| Crystal | System | Method | min. d(Zr–Zn), adsorbate Zr to surface Zn [angstrom] | min. d(Zr–S), adsorbate Zr to surface S [angstrom] | min. d(Cl–Zn), adsorbate Cl to surface Zn [angstrom] | Largest change in Zr-Cl bond length on adsorption [angstrom] |
|---|---|---|---|---|---|---|
| ZrCl4 on clean F-43m ZnS(110) | 0.82 intact molecules per nm² | r2SCAN+rVV10 | 3.08 | 2.85 | 2.38 | 0.194 |